[WC] Pb4MgSeS4 (space group I4/m) (remark: doubtful: it includes the strain energy of another functional's geometry): formation energy referenced to the I4 phases of Pb4MgS5 and Pb4MgSe5 = 3.262 meV atom⁻¹